KNbS₂ (potassium niobium sulfide) (P6₃/mmc) | HSE06 with spin–orbit coupling | undoped conductivity over relaxation time (600 K) 3.3e-05 ×10¹⁸ per Ω m s
full-Heusler Fe₂NbAl | HSE06 with spin–orbit coupling | undoped conductivity over relaxation time (600 K) 0.00012 ×10¹⁸ per Ω m s | undoped conductivity over relaxation time (900 K) 0.0086 ×10¹⁸ per Ω m s
Cu₂SnO₃ (copper tin oxide) (Imm2) | HSE06 with spin–orbit coupling | undoped conductivity over relaxation time (c, 300 K) 5.0 ×10¹⁸ per Ω m s | undoped conductivity over relaxation time (c, 600 K) 7.9 ×10¹⁸ per Ω m s | undoped conductivity over relaxation time (c, 900 K) 11 ×10¹⁸ per Ω m s
La3Ta2N5Se2 (I4/mmm) | HSE06 with spin–orbit coupling | undoped conductivity over relaxation time (a, 300 K) 3.1e-06 ×10¹⁸ per Ω m s | undoped conductivity over relaxation time (c, 300 K) 1.2e-07 ×10¹⁸ per Ω m s
AsSeI (P21/c) | HSE06 with spin–orbit coupling | undoped conductivity over relaxation time (best conducting, 900 K) 6.9e-05 ×10¹⁸ per Ω m s | undoped conductivity over relaxation time (second, 900 K) 4.4e-05 ×10¹⁸ per Ω m s | undoped conductivity over relaxation time (third, 900 K) 1.8e-05 ×10¹⁸ per Ω m s
thallium pentaphosphide (Pmc2₁) | r2SCAN with spin–orbit coupling (remark: The undoped crystal's own electrons and holes change the coefficient by 10 μV/K or more up to 10¹⁸ per cm³ at 900 K, and the second set's often at heavier doping and lower temperature too. Those values hang on the gap, and on giving electrons and holes the same relaxation time. r2SCAN usually makes a gap too narrow. HSE06 gives these bands a gap of 1.67 eV) | undoped conductivity over relaxation time (a, 600 K) 1.9e-05 ×10¹⁸ per Ω m s | undoped conductivity over relaxation time (b, 600 K) 1.9e-05 ×10¹⁸ per Ω m s | undoped conductivity over relaxation time (c, 600 K) 2.2e-05 ×10¹⁸ per Ω m s
Hg5SeS4 (P3m1) | r2SCAN with spin–orbit coupling (remark: The undoped crystal's own electrons and holes change the coefficient by 10 μV/K or more up to 10¹⁹ per cm³ at 300 K, up to 10²⁰ at 600 K and up to 10²⁰ at 900 K, and the second set's often at heavier doping and lower temperature too. Those values, of which some even have their sign reversed, hang on the gap, and on giving electrons and holes the same relaxation time. r2SCAN can close a real gap) | undoped conductivity over relaxation time (c, 300 K) 0.69 ×10¹⁸ per Ω m s | undoped conductivity over relaxation time (c, 600 K) 1.7 ×10¹⁸ per Ω m s | undoped conductivity over relaxation time (c, 900 K) 2.8 ×10¹⁸ per Ω m s
Ba8In8O19 (Cm) | r2SCAN with spin–orbit coupling (remark: The holes are so heavy that they may hop rather than move in bands, which the calculation assumes) | undoped conductivity over relaxation time (best conducting, 900 K) 0.00013 ×10¹⁸ per Ω m s | undoped conductivity over relaxation time (second, 900 K) 7.3e-05 ×10¹⁸ per Ω m s | undoped conductivity over relaxation time (third, 900 K) 6.6e-05 ×10¹⁸ per Ω m s
4H-Ge (P63/mmc) | HSE06 with spin–orbit coupling | undoped conductivity over relaxation time (a, 300 K) 4.6e-05 ×10¹⁸ per Ω m s | undoped conductivity over relaxation time (a, 600 K) 0.025 ×10¹⁸ per Ω m s | undoped conductivity over relaxation time (a, 900 K) 0.28 ×10¹⁸ per Ω m s | undoped conductivity over relaxation time (c, 600 K) 0.0083 ×10¹⁸ per Ω m s | undoped conductivity over relaxation time (c, 900 K) 0.15 ×10¹⁸ per Ω m s
SrCa2Te3 (P-3m1) | HSE06 with spin–orbit coupling | undoped conductivity over relaxation time (a, 900 K) 2.8e-05 ×10¹⁸ per Ω m s | undoped conductivity over relaxation time (c, 900 K) 2.8e-05 ×10¹⁸ per Ω m s
Ca₄SiN₄ (P2₁/c) | r2SCAN with spin–orbit coupling (remark: The holes are so heavy that they may hop rather than move in bands, which the calculation assumes) | undoped conductivity over relaxation time (900 K) 0.00010 ×10¹⁸ per Ω m s
YCuOS (P4/nmm) | r2SCAN with spin–orbit coupling | undoped conductivity over relaxation time (a, 900 K) 5.6e-05 ×10¹⁸ per Ω m s | undoped conductivity over relaxation time (c, 900 K) 2e-05 ×10¹⁸ per Ω m s
orthorhombic cadmium stannate | r2SCAN with spin–orbit coupling (remark: The undoped crystal's own electrons and holes change the coefficient by 10 μV/K or more up to 10¹⁸ per cm³ at 900 K, and the second set's often at heavier doping and lower temperature too. Those values hang on the gap, and on giving electrons and holes the same relaxation time. r2SCAN usually makes a gap too narrow. HSE06 gives these bands a gap of 2.05 eV) | undoped conductivity over relaxation time (600 K) 0.00025 ×10¹⁸ per Ω m s
TaO2 (I41/a) | HSE06 with spin–orbit coupling | undoped conductivity over relaxation time (600 K) 3.2e-05 ×10¹⁸ per Ω m s
Ca4SbPO (I4mm) | r2SCAN with spin–orbit coupling | undoped conductivity over relaxation time (a, 600 K) 6.4e-06 ×10¹⁸ per Ω m s | undoped conductivity over relaxation time (c, 600 K) 1.2e-06 ×10¹⁸ per Ω m s
Ga₂SnSe₄ (gallium tin selenide) (Cccm) | HSE06 with spin–orbit coupling | undoped conductivity over relaxation time (a, 900 K) 2.6e-05 ×10¹⁸ per Ω m s | undoped conductivity over relaxation time (b, 900 K) 3.2e-05 ×10¹⁸ per Ω m s | undoped conductivity over relaxation time (c, 900 K) 7.8e-05 ×10¹⁸ per Ω m s